First-principles data

MACE-MPA-0 (machine-learned potential) run on Pd₃Pt₃S₁₁Cl (P1), far pair (remark: doubtful: it includes the strain energy of another functional's geometry) finished: interaction energy of the pair (negative for attraction) = -0.054 eV
hybrid DFT (HSE06) run on Ga₃NiFe₈ (C2), far pair (remark: doubtful: it includes the strain energy of another functional's geometry) finished: interaction energy of the pair (negative for attraction) = 0.011 eV
BEEF-vdW run on CuGa₇Te₉ (P1), far pair (remark: doubtful: it includes the strain energy of another functional's geometry) finished: interaction energy of the pair (negative for attraction) = -2.610 eV
DFT-PBEsol run on Ba₄BO₇ (P1), close pair finished: interaction energy of the pair (negative for attraction) = 4.680 eV
HISS run on ReIn₆Se₇ (R3), close pair (remark: doubtful: it includes the strain energy of another functional's geometry) finished: interaction energy of the pair (negative for attraction) = -2.371 eV
PET-OMat-S (machine-learned potential) run on Mg7InCu2Ga2 (P1), middle pair finished: interaction energy of the pair (negative for attraction) = -0.063 eV
OFR2 run on BiHf₉Si₅ (Cmmm), close pair (remark: doubtful: it includes the strain energy of another functional's geometry) finished: interaction energy of the pair (negative for attraction) = 0.117 eV
MACE-MPA-0 (machine-learned potential) run on Sc7WSi16 (P-1), close pair finished: interaction energy of the pair (negative for attraction) = -0.007 eV
DFT (LDA) run on Ta₂ZnSO₅ (Amm2), close pair (remark: doubtful: it includes the strain energy of another functional's geometry) finished: interaction energy of the pair (negative for attraction) = -0.770 eV
r2SCAN+D3(BJ) run on Pt₂Nb₂S₇Br (Cm), close pair finished: interaction energy of the pair (negative for attraction) = 0.975 eV
DFT-PBEsol run on W₈ZnN₉ (Cc), middle pair (remark: doubtful: the cell, or its vacuum, may be too small for this result) finished: interaction energy of the pair (negative for attraction) = 0.221 eV
MACE-MPA-0 (machine-learned potential) run on Sn₄AuAg₉ (P1), middle pair finished: interaction energy of the pair (negative for attraction) = 0.000 eV
HSE12s run on Ir₄SeO₇ (P1), middle pair (remark: doubtful: it includes the strain energy of another functional's geometry) finished: interaction energy of the pair (negative for attraction) = -0.758 eV
PBE0 run on Y7AuO12 (C2/c), far pair (remark: doubtful: it includes the strain energy of another functional's geometry) finished: interaction energy of the pair (negative for attraction) = 0.006 eV
SOGGA run on InSn5Ge6Si4 (P1), close pair (remark: doubtful: it includes the strain energy of another functional's geometry) finished: interaction energy of the pair (negative for attraction) = 0.165 eV
SCAN+rVV10 run on Nb₉SeS₈ (R3m), close pair (remark: doubtful: it includes the strain energy of another functional's geometry) finished: interaction energy of the pair (negative for attraction) = -0.104 eV